Calculated properties

According to DFT (PBEsol), Pt3In8Ga [Pm-3m] has a density of states within about 0.4 eV of the Fermi level of 0.337 states/eV per atom. At the r²SCAN+rVV10 level, a neutral Ta vacancy (14-fold site) in Ta$_{3}$Nb$_{4}$Fe [P4/mmm] (32 atoms/cell) shows a density of states within about 0.4 eV of the Fermi level of 1.117 states/eV per atom, a spin polarisation near the Fermi level of -0.42 % and a largest spin moment on one atom of 2.321 μB. According to mBEEF, Y$_{6}$GaTe$_{5}$ [C2/m] has a density of states within about 0.4 eV of the Fermi level of 0.420 states/eV per atom. According to hybrid DFT (HSE06), a neutral Te vacancy (next to 6 Sb) in Ge$_{3}$Sb$_{2}$Se$_{3}$Te$_{3}$ [P1] (33 atoms/cell) (remark: doubtful: the average over energy may be far from the value at the Fermi level itself, and can even change the other way) has a density of states within about 0.4 eV of the Fermi level of 0.153 states/eV per atom.